First-principles data

Task: estimate the MACE-MPA-0 (machine-learned potential) result for LiZrNiIn (P4₂22, #93).
Answer: E_form -0.18 eV/atom

Q: What does rVV10 give for HfWSe₄ (P3̄m1, #164)?
A: The E_form is -0.68 eV/atom.

Q: What does PET-MAD-S 1.6 (machine-learned potential) give for Ta₅Bi (Cmmm, #65)?
A: The E_form is 0.18 eV/atom.

Q: What does HSE06 hybrid DFT give for ordered Hf₂Ta₀.₅Nb₀.₅Se₃Te₃ (P1, #1) (remark: doubtful: it includes the strain energy of another functional's geometry)?
A: The E_form is -1.02 eV/atom.